LAK on r2SCAN geometries run on InGaZnO4 (amorphous), O atom (neighbours Ga at 1.84 Å (which has 3 O), In at 2.06 Å (5 O), In at 2.11 Å (6 O); 2.64 Å from the defect) at an O vacancy (charge +1; the missing O was bonded to 1 In, 2 Ga and 1 Zn; nearest metals Ga at 1.8 Å, Zn at 2.1 Å, In at 2.3 Å, Ga at 2.3 Å and Ga at 3.4 Å) (remark: not checked against measurements; a learned potential made the glass; it may ionize in a larger cell; this form is never the stable one in HSE06) finished: ¹⁷O isotropic hyperfine coupling constant = -48.1 MHz, ¹⁷O hyperfine principal value (smallest in magnitude) = -39.4 MHz, ¹⁷O HFC tensor principal value of intermediate magnitude = -39.4 MHz, largest-magnitude principal component of the oxygen-17 hyperfine interaction = -65.5 MHz